gas-phase reaction Ni(allyl)Cp + SiH(CH3)3 → NiHCp + Si(CH2CHCH2)(CH3)3 by ωB97X-D3(BJ) => Ni–H internuclear separation for the new bond in the first-listed product 1.54 Å, first-product Mayer bond order for the newly created Ni–H bond 0.97, Hirshfeld charge of Ni in the first product 0.21 e, length of the newly formed Si–C bond in the second product 1.89 Å, MBO of the newly formed Si–C bond in product 2 1.03, Si Hirshfeld charge (product 2) 0.39 e